With PBEsol+D3(BJ), we obtain for Al<sub>4</sub>As<sub>3</sub>P (No. 215) a formation energy of -0.4 eV atom⁻¹. Calculations on WMoTeSSe<sub>2</sub> (No. 6) with PBE+D3(BJ) yield a formation energy of -0.6 eV atom⁻¹. Calculations on Ga<sub>2</sub>Al<sub>3</sub>As<sub>2</sub>Sb<sub>2</sub>P (No. 8) with PET-OMAD-S (machine-learned potential) yield a formation energy of -0.3 eV atom⁻¹. With DFT (PBE), we obtain for the cesium rubidium platinum chloride CsRb<sub>3</sub>Pt<sub>2</sub>Cl<sub>12</sub> (No. 115) a formation energy of -1.3 eV atom⁻¹. With DFT-LDA, we obtain for TiSnSSe<sub>3</sub> (No. 6) (remark: doubtful: it includes the strain energy of another functional's geometry) a formation energy of -0.7 eV atom⁻¹. As measured, NbC (Fm-3m) has a formation enthalpy of -140.6 kJ/mol, or -0.7286 eV/atom (face-centred cubic). Calculations on cubic niobium monocarbide with PET-OMAD-S (machine-learned potential) yield a formation energy of -0.6 eV atom⁻¹. In experiments on Cs2SiF6 (Fm-3m), the formation enthalpy is -2801 kJ/mol (298 K). With r2SCAN meta-GGA, we obtain for Cs2SiF6 (Fm-3m) a formation energy of -3.4 eV atom⁻¹. As measured, SrCl2 (Fm-3m) has a formation enthalpy of -828.4 kJ/mol (298 K). Calculations on fluorite-type strontium chloride with DFT (PBEsol) yield a formation energy of -2.6 eV atom⁻¹.